clean (-111)-oriented monoclinic ZrO2 surface, surface O atom (bonded to 3 Zr; 0.9 Å below the surface's top heavy atom; one of 6 alike) by HSE06 ΔSCF on r2SCAN+rVV10 geometries (remark: its lab check passed, but had no case like this) => oxygen 1s ionisation energy referred to the vacuum level and calibrated against one measured line 534.73 eV, O 1s BE shift from the substrate signal -0.45 eV
an O vacancy near the interface of HfO2/SiO2 on Si(001), 1.1 Å into the amorphous HfO2 from interface 2, the first interface of SiO2 with HfO2, total charge +1, reaction: H in the O vacancy → the vacancy + H on a nearby anion by HISS (remark: one path at one site in one model; not checked against measurements) => forward energy barrier 3.27 eV
Cl_O defect in amorphous InGaZnO4, O site with d(O–Zn) = 1.91 Å and d(O–In) = 2.16, 2.16, 2.29 Å in the defect-free cell, εF at CBM, μ = ½E(Cl2) and ½E(O2) by DFT-r2SCAN (remark: a learned potential made the glass; not checked against measurements; one site in one model; in a larger cell the conduction band may take its electrons) => E_f (q = -1) 4.69 eV
clean Si0.25Ge0.75(001)-2×1, band of the Si-H stretch of SiH bonded to two Ge and Si (one mode per cell) at the reacting site after the step GeH4(g) → GeH3* + H* (at the two atoms of one dimer (bare Si and bare Si)), lateral cell size 2.5 nm² by r2SCAN+rVV10 (remark: the product may have lower forms) => ν̃_harm 2152 cm-1, anharmonic wavenumber ν̃_anh (Morse approximation) 2072 cm-1, harmonic vibrational frequency upon H-to-D isotopic substitution 1548 cm-1
gaseous AlCl(OH), name: chloro(hydroxo)aluminium by ωB97M-V without VV10//ωB97X-D3(BJ) => dipole moment 2.80 D
amorphous Ga-Zn oxide (Ga:Zn = 1:5), Zn atom (neighbours O at 1.87, 1.94, 2.00 and 2.07 Å; nearest metal Zn at 3.02 Å; 2.45 Å from the defect) at interstitial H (charge +1; as a hydroxyl; nearest metals Zn at 2.3 Å, Zn at 2.4 Å, Zn at 2.5 Å, Zn at 2.7 Å and Zn at 3.0 Å) by LAK on r2SCAN geometries (remark: such values missed their lab check; a learned potential made the glass) => QCC C_Q for Zn-67 -21.6 MHz, EFG asymmetry parameter η 0.83
reaction Ru(CH3)Cp(CO)2(g) + 8 CH3CH(CH3)OH(g) → Ru(s) + 8 CH3C(CH2)OH(g) + 2 CO(g) + 6 CH4(g) by optB88-vdW//rev-vdW-DF2 (remark: this method missed its lab check, putting depositions too far uphill) => E_elec(products) − E_elec(reactants) 4.49 eV, free energy change of the reaction at 200 °C, 1 bar of each gas -1.20 eV, free energy change of the reaction at 300 °C, 1 bar of each gas -2.24 eV, free energy change of the reaction at 400 °C, 1 bar of each gas -3.27 eV
Si3N4/GaN (polar faces), N atom (bonded to 2 Si at 1.69 Å with an angle of 133°; 1.6 Å into the amorphous Si3N4 from the interface at the N face (000-1) of GaN) in a stack by HSE06 ΔSCF (remark: atoms' shifts narrowly missed their lab check; one small model of the interface; includes this model's interface dipole) => nitrogen 1s binding energy minus its average over the interior of the GaN -1.15 eV
amorphous SiO2 film surface with an areal OH density of 4.1/nm², HfCl4 adsorbed on a full inhibitor layer of pivalic acid (bound by tBuCOOH + OH* → C5H9O2* + H2O; 2.8 per nm²), less one molecule per cell,, lateral cell area: 1.45 nm² by HSE06-D3(BJ)//r2SCAN+rVV10 (remark: not checked against measurements; one patch of a glass that a learned potential made; the slab has a lower form) => energy of molecular adsorption, with negative values meaning bound -1.29 eV
a single Mn adatom on monolayer MoS2 by transition-state theory on rev-vdW-DF2 with r2SCAN+rVV10's prefactor (remark: the same calculation in r2SCAN+rVV10 missed its lab check on barriers; assumes that the spin changes freely along the path; functionals disagree on its spin) => hopping rate per path in the easiest direction at 25 °C 95000 s⁻¹, hopping rate per path in the easiest direction at 100 °C 3.3e+06 s⁻¹, hopping rate per path in the easiest direction at 250 °C 1.9e+08 s⁻¹, hopping rate per path in the easiest direction at 400 °C 1.7e+09 s⁻¹
gaseous ReOF4, name: tetrafluorooxorhenium by ωB97M-V without VV10//ωB97X-D3(BJ) => dipole moment 0.87 D
the gas-phase dissociative ionization e⁻ + BBrI → BI⁺ + Br + 2 e⁻ by PBE0-D3(BJ)//ωB97X-D3(BJ) (remark: not checked against measurements) => thermodynamic threshold energy at 0 K 12.29 eV
zinc blende ZnS, Sb at the S position by DD-RSH-CAM => r_min(Sb–Zn), charge state q = -1 2.47 angstrom, Δr(Sb) from the lattice site, q = -1 0.01 angstrom
the gas-phase dissociation AlH3(SMe2) → AlH2(SMe2) + H by r2SCAN-D4//ωB97X-D3(BJ) (remark: not checked against measurements) => bond dissociation energy at 0 K 3.46 eV
zinc blende SiC, vacant Si site, 3C polytype, charge -1, spin 3/2, about Td symmetry, nucleus: Si with 4 C at 1.88 to 1.89 Å, 4.73 Å from the atom with the most spin, mean of 12 alike by DD-PBE0 on HSE06 geometries (remark: the isotropic part lacks core polarization) => ²⁹Si isotropic hyperfine coupling constant 0.57 MHz, anisotropic ²⁹Si hyperfine constant b (A∥ = a + 2b) -0.06 MHz
amorphous SiOCN with 11% H (modelled as Si40O40N18C10H14), reaction Si-N + HF → Si-F + H-N of one molecule with one Si-N bond, at one 1.75 Å bond picked for a low product, with the attacked Si bonded to 2 O and 2 N, and the leaving N to 3 Si at angles of 125° and 126° to the bond by rev-vdW-DF2 on r2SCAN+rVV10 geometries (remark: not checked against measurements; the glass is a bond-switching model) => energy of the molecular precursor state relative to the gas-phase molecule plus the empty glass -0.39 eV
O-covered Cu(110) at a coverage of 8.4 O atoms/nm², starting from the clean surface, lateral cell area of 0.72 nm² by r2SCAN+rVV10 (remark: a rebuilt layer, which a real surface needn't reach; from a provisional projection) => mean ICOHP for O-Cu pairs where the added O binds to 4 Cu -2.31 eV, mean BO(O–Cu) by ICOBI, added O bonded to 4 Cu 0.29
La-doped antipolar orthorhombic Pbca Hf0.5Zr0.5O2 with 6.25% La on the cation sites and 1.56% charge-compensating O vacancies on the O sites, coherent with the (111) plane of the polar phase at -2% biaxial strain, in its own most stable orientation, one SQS supercell (Hf15Zr15La2O63) by DFT-PBEsol (remark: not checked against measurements) => ΔE relative to the polar Pca2_1 film -3.8 meV per formula unit
SiClI2 adsorbed on Si-terminated IrSi(011) (axes b < a < c) by RPBE//rev-vdW-DF2 (remark: the same calculation in rev-vdW-DF2 missed its lab check; some starts fell apart, so it may be short-lived) => formation energy ΔEf with respect to gaseous HCl, SiH4, HI and H2 -2.76 eV
single NH3 molecule on freestanding graphene with a pore formed by removing one six-carbon ring and capping each of the 6 edge atoms with one H, translocation transition state by r2SCAN+rVV10 => highest harmonic wavenumber of the guest with the sheet frozen 3615 cm-1, 2nd largest harmonic wavenumber from the guest-only partial Hessian (sheet frozen) 3577 cm-1, 3rd highest harmonic normal-mode frequency of the guest with all host atoms frozen 3451 cm-1, 4th highest harmonic vibrational frequency of the guest with the sheet fixed 1690 cm-1, 5th highest harmonic vibrational frequency of the guest with the sheet fixed 1637 cm-1, 6th highest harmonic vibrational frequency of the guest with the sheet fixed 1128 cm-1
a-InGaZnO (In:Ga:Zn = 1:1:2), Zn atom (bonded to 4 O at 1.93 to 2.03 Å), defect-free, melt-quenched sample 3 by r2SCAN with semicore states (remark: such values missed their lab check; a learned potential made the glass; the sign means little, as η is near 1) => QCC C_Q for Zn-67 -16.3 MHz
gaseous SnMeI2, name: diiodo(methyl)tin by ωB97X-D3(BJ) => interatomic distance d(Sn-C) 2.151 angstrom, Sn(center)–I(ligand) distance 2.655 angstrom, ∠C–Sn–I 107 deg, bond angle ∠(I–Sn–I) 107 deg
dhcp La (#194), r2SCAN-relaxed structure by r2SCAN + Boltzmann transport with a constant mean free path (remark: this method missed its lab check; the structure isn't fully relaxed; the lattice has imaginary phonons at 295 K in one or more functionals) => nH(295 K) from the magnitude of the mean Hall coefficient 2.04 ×10²² cm⁻³, Hall mobility per nm of mean free path at 295 K 2.45 cm2/V·s
Ba-doped tetragonal (P42/nmc) ZrO2 with Ba on 9.38% of cation sites and compensating vacancies on 4.69% of O sites, fully relaxed Zr29Ba3O61 supercell, one special quasi-random structure by r2SCAN+rVV10 (remark: not checked against measurements; the tetragonal cell is distorted, and is tetragonal only on average) => bulk modulus (Voigt–Reuss–Hill average) 203 GPa, shear modulus (Voigt–Reuss–Hill average) 74 GPa